Calculated properties

We ran r²SCAN+rVV10 on the (11-20) surface of Ga7Te10 (R32) and found that its surface energy is 0.31 J/m². When orthorhombic Ba$_2$YInSe$_5$ (113) (#36) is calculated with r²SCAN (remark: may be polar), the surface energy is 0.53 J/m². When tetragonal CuInSiTe$_4$ (100) (#82) is calculated with r²SCAN, the surface energy is 0.35 J/m². We ran r²SCAN on rhombohedral Pd$_3$S$_2$ (11$\bar{2}$3) (#155) and found that its surface energy is 0.74 J/m².